Crystal; Space group; System; Method; Remark; Result
FLaO3Se; P-1, #2; -; DFT (r2SCAN); -; ε(0) 9
AlIn2O6Sc; R3, #146; at 300 kelvin; DFT (r2SCAN); -; "median free path of the heat carriers 110 nm; median group velocity of heat-carrying phonons 3.7 km s⁻¹; median phonon lifetime (heat-carrying modes) 23 ps"
CdSnAsP; R3m; at 300 K; r2SCAN+rVV10; "metallic, and in good metals electrons carry most of the heat; the lattice part leaves out scattering by electrons, so may be too high"; "lattice thermal conductivity κL of an individual 100 nm crystallite along the a axis 5.3 W/m-K; single-grain lattice thermal conductivity κl (b axis, 100 nm grain) 5.3 W/m-K; lattice contribution to the thermal conductivity along c within one grain of size 100 nm 2.8 W/m-K"
InAl4Sb5; Imm2; -; r2SCAN+rVV10; without LO-TO splitting; highest-frequency Γ mode without LO–TO splitting 325 cm-1